Calculated properties

At the rev-vdW-DF2 level, the surface reaction Al(iPr-amd)Cl₂(a) → AlCl₂(a) + iPr-amd(a) on a slab of Al-terminated NiAl(100) (iPr-amd: N,N'-diisopropylacetamidinate) (remark: the barrier may be far too high, as the path may not begin at the reactant's lowest pose) shows a Al-N distance in the transition state (breaking bond) of 2.54 Å, a magnitude of the transition state's imaginary frequency (rigid slab) of 84 cm-1, a net Bader charge on the adsorbate in the transition state of -1.82 e and a zero-point correction to the forward barrier of 0.05 eV.